Computed values

V₂Cr₈Fe (C2/m) was studied in DFT-r2SCAN, where its largest spin moment within a sphere equals 2.78 μB.
Within DFT-r2SCAN, Fe3Co8Ga5 (R-3m) is found to have a largest spin moment within a sphere of 3.00 μB.